Simulation summary

Calculations on a rhenium-on-hafnium substitution in baddeleyite-type hafnium oxide (net spin 2 μB at charge +1 and 3 μB at charge 0) with DD-r2SCAN (remark: a lower electronic state was found; such barriers missed their lab check, and real ones can be far lower) yield a classical capture barrier from the configuration-coordinate curves (electron capture at charge +1) of 0.59 eV and a Marcus capture barrier (electron capture at charge +1) of 0.46 eV.